{"formula": "ordered CoGe0.5Si0.5", "sg": "#4", "case": "biaxially strained by -0.8% in the (100) plane", "xc": "PBE", "longest distance from Si to its first shell of neighbours [Å]": 2.848, "strain normal to the (100) plane [%]": 0.735}
{"formula": "ordered Sn0.25Si0.75O2", "sg": "#71", "case": "biaxially strained by +3% in the (010) plane", "xc": "PBEsol", "longest distance from Si to its first shell of neighbours [Å]": 2.046}
{"formula": "Zr2TiMoSi8", "sg": "P2", "case": "+2% uniaxial strain along [100]", "xc": "PBE", "longest distance from Si to its first shell of neighbours [Å]": 2.965, "mean transverse strain [%]": -0.490}
{"formula": "ordered Ge0.5Si0.5O2", "sg": "#20", "case": "biaxially strained by +1% in the (010) plane", "xc": "PBEsol", "longest distance from Si to its first shell of neighbours [Å]": 1.630, "strain normal to the (010) plane [%]": -0.239}
{"formula": "Sn3GeSi2N8", "sg": "#6", "case": "biaxially strained by -1% in the (001) plane", "xc": "PBE", "longest distance from Si to its first shell of neighbours [Å]": 1.830, "strain normal to the (001) plane [%]": 0.754}
{"formula": "CrB-type YSi", "sg": "#63", "case": "biaxially strained by -2.4% in the (100) plane", "xc": "PBE", "longest distance from Si to its first shell of neighbours [Å]": 2.454, "strain normal to the (100) plane [%]": 1.594}
{"formula": "B27 TiSi", "case": "uniaxial [010] strain of +0.8%", "xc": "r2SCAN", "longest distance from Si to its first shell of neighbours [Å]": 2.747, "mean transverse strain [%]": -0.228}
{"formula": "GeSi3O8", "sg": "Cmmm", "xc": "PBEsol", "longest distance from Si to its first shell of neighbours [Å]": 1.846}